First-principles data

When monoclinic BiCeK2S4 (P2/m) is calculated with r2SCAN+rVV10 shifted to the HSE06 gap, the index of refraction at 589 nm for light polarized perpendicular to the ab-plane is 2.17, the na(589 nm) is 2.33 and the n (E ∥ b, λ = 589 nm) is 2.36.
We ran r2SCAN shifted to the HSE06 gap on monoclinic AlBaLiP2 (C2/m) and found that its refractive index n at 11° from [100] (λ = 589 nm) is 3.06, its n (E ∥ b, λ = 589 nm) is 3.13 and its 589 nm refractive index for polarization 43° off the c-axis is 3.29.
We ran r2SCAN+rVV10 shifted to the HSE06 gap on monoclinic UCs3S4 (P2/c) and found that its na(589 nm) is 2.15, its n (E ∥ b, λ = 589 nm) is 2.20 and its index of refraction at 589 nm for light polarized perpendicular to the ab-plane is 2.26.
When trigonal HfLi2Br6 (P-31m) is calculated with r2SCAN+rVV10 shifted to the HSE06 gap, the no(589 nm) is 2.02 and the refractive index nc at 589 nm is 2.00.
We ran r2SCAN+rVV10 shifted to the HSE06 gap on Cs2Ce2NpS6 (C2/m) and found that its index of refraction at 589 nm for light polarized perpendicular to the ab-plane is 1.97, its n (E ∥ b, λ = 589 nm) is 2.43 and its na(589 nm) is 2.43.
When tetragonal SnSrF4 (P4/mmm) is calculated with r2SCAN shifted to the HSE06 gap, the no(589 nm) is 1.74 and the refractive index nc at 589 nm is 1.72.
We ran r2SCAN+rVV10 shifted to the HSE06 gap on monoclinic NbBaTl2Cl8 (P2/m) and found that its refractive index n at 30° from [100] (λ = 589 nm) is 1.91, its n (E ∥ b, λ = 589 nm) is 2.00 and its 589 nm refractive index for polarization 46° off the c-axis is 2.12.
When orthorhombic NpIn2TlO8 (Cmmm) is calculated with r2SCAN shifted to the HSE06 gap + spin-orbit coupling, the na(589 nm) is 2.43, the n (E ∥ b, λ = 589 nm) is 2.21 and the refractive index nc at 589 nm is 2.38.
We ran r2SCAN+rVV10 shifted to the HSE06 gap on monoclinic C9H16BNS (Cc) and found that its 589 nm refractive index for polarization 7° off the c-axis is 1.66, its n(589 nm) nearly ⊥ bc is 1.80 and its n (E ∥ b, λ = 589 nm) is 1.82.
We ran r2SCAN+U shifted to the HSE06 gap on rhombohedral Cr2GaCoO6 (R3) and found that its no(589 nm) is 2.34 and its refractive index nc at 589 nm is 2.36.
We ran r2SCAN+U+rVV10 shifted to the HSE06 gap on monoclinic MnPbNaCl6 (C2) and found that its refractive index nc at 589 nm is 1.43, its n (E ∥ b, λ = 589 nm) is 1.74 and its refractive index n at 589 nm for polarisation normal to (100) is 1.85.
We ran r2SCAN+rVV10 shifted to the HSE06 gap on rhombohedral Pb2SbI (R-3m) and found that its no(589 nm) is 5.54 and its refractive index nc at 589 nm is 5.17.